Simulation summary

At the r²SCAN+U level, AlCr2VO6 [R3, No. 146] (at 600 K) shows an a-axis κph within one 100 nm crystallite of 7.6 W/(m K), a κL along b in a single 100 nm grain of 7.6 W/(m K) and a lattice contribution to the thermal conductivity along c within one grain of size 100 nm of 8.1 W/(m K).

At the r²SCAN level, samarium phosphate [P6_422, No. 181] (at 300 K) shows an a-axis κph within one 100 nm crystallite of 2.6 W/(m K), a κL along b in a single 100 nm grain of 2.6 W/(m K) and a lattice contribution to the thermal conductivity along c within one grain of size 100 nm of 4.4 W/(m K).

At the r²SCAN level, lithium scandium pyrophosphate [P2_1, No. 4] (at 300 K) shows an a-axis κph within one 100 nm crystallite of 2.6 W/(m K), a κL along b in a single 100 nm grain of 2.4 W/(m K) and a lattice contribution to the thermal conductivity along c within one grain of size 100 nm of 2.5 W/(m K).

According to r²SCAN+U, monoclinic bismuth manganite [C2/c, No. 15] (at 300 K) has an a-axis κph within one 100 nm crystallite of 2.0 W/(m K), a κL along b in a single 100 nm grain of 1.8 W/(m K) and a lattice contribution to the thermal conductivity along c within one grain of size 100 nm of 1.9 W/(m K).

At the r²SCAN+rVV10 level, BaInAlTe4 [P4/nbm, No. 125] (at 600 K) shows an a-axis κph within one 100 nm crystallite of 0.62 W/(m K), a κL along b in a single 100 nm grain of 0.62 W/(m K) and a lattice contribution to the thermal conductivity along c within one grain of size 100 nm of 0.83 W/(m K).

According to r²SCAN, Ba2CaUO6 [P21/c] (at 300 K) has an a-axis κph within one 100 nm crystallite of 1.4 W/(m K), a κL along b in a single 100 nm grain of 1.4 W/(m K) and a lattice contribution to the thermal conductivity along c within one grain of size 100 nm of 1.3 W/(m K).

At the r²SCAN level, Ba4PdTi2O10 [Cmce, No. 64] (at 300 K) shows an a-axis κph within one 100 nm crystallite of 1.9 W/(m K), a κL along b in a single 100 nm grain of 1.2 W/(m K) and a lattice contribution to the thermal conductivity along c within one grain of size 100 nm of 1.7 W/(m K).

According to r²SCAN+rVV10, Y4SnTe4 [C2/m, No. 12] (at 300 K) (remark: metallic, and in good metals electrons carry most of the heat; the lattice part leaves out scattering by electrons, so may be too high) has an a-axis κph within one 100 nm crystallite of 2.1 W/(m K), a κL along b in a single 100 nm grain of 3.9 W/(m K) and a lattice contribution to the thermal conductivity along c within one grain of size 100 nm of 2.3 W/(m K).

At the r²SCAN+U level, Ca4Mn2O7 [Cmce, No. 64] (at 300 K) shows an a-axis κph within one 100 nm crystallite of 2.9 W/(m K), a κL along b in a single 100 nm grain of 2.0 W/(m K) and a lattice contribution to the thermal conductivity along c within one grain of size 100 nm of 2.5 W/(m K).

According to r²SCAN, LaZnAsO [R-3m] (at 600 K) has an a-axis κph within one 100 nm crystallite of 2.8 W/(m K), a κL along b in a single 100 nm grain of 2.8 W/(m K) and a lattice contribution to the thermal conductivity along c within one grain of size 100 nm of 1.4 W/(m K).

According to r²SCAN, MnScGaS4 [Pnma, No. 62] (at 300 K) has an a-axis κph within one 100 nm crystallite of 1.6 W/(m K), a κL along b in a single 100 nm grain of 2.1 W/(m K) and a lattice contribution to the thermal conductivity along c within one grain of size 100 nm of 2.3 W/(m K).

According to r²SCAN, MgHgSi2As4 [I-4, No. 82] (at 300 K) has an a-axis κph within one 100 nm crystallite of 2.1 W/(m K), a κL along b in a single 100 nm grain of 2.1 W/(m K) and a lattice contribution to the thermal conductivity along c within one grain of size 100 nm of 1.6 W/(m K).

At the r²SCAN level, Zr2Pt2InSb [I-42d, No. 122] (at 600 K) shows an a-axis κph within one 100 nm crystallite of 4.3 W/(m K), a κL along b in a single 100 nm grain of 4.3 W/(m K) and a lattice contribution to the thermal conductivity along c within one grain of size 100 nm of 4.0 W/(m K).

At the r²SCAN level, Zr2RuPdSb2 [I-42d] (at 300 K) shows an a-axis κph within one 100 nm crystallite of 8.0 W/(m K), a κL along b in a single 100 nm grain of 8.0 W/(m K) and a lattice contribution to the thermal conductivity along c within one grain of size 100 nm of 7.5 W/(m K).

At the r²SCAN level, strontium metaniobate [P2_1/c, No. 14] (at 600 K) shows an a-axis κph within one 100 nm crystallite of 2.8 W/(m K), a κL along b in a single 100 nm grain of 1.9 W/(m K) and a lattice contribution to the thermal conductivity along c within one grain of size 100 nm of 1.9 W/(m K).

According to r²SCAN+U, CrSnSbO6 [P4_2nm, No. 102] (at 600 K) has an a-axis κph within one 100 nm crystallite of 8.8 W/(m K), a κL along b in a single 100 nm grain of 8.8 W/(m K) and a lattice contribution to the thermal conductivity along c within one grain of size 100 nm of 9.1 W/(m K).